Y4HfTi2SnO14 (space group C2/m); HSEsol (remark: doubtful: it includes the strain energy of another functional's geometry); formation energy referenced to the R-3m phases of Y4Ti3SnO14 and Y4Hf3SnO14: 0.820 meV per atom
Y4Hf2TiSnO14 (space group C2/m); HSEsol (remark: doubtful: it includes the strain energy of another functional's geometry); formation energy referenced to the R-3m phases of Y4Ti3SnO14 and Y4Hf3SnO14: 1.461 meV per atom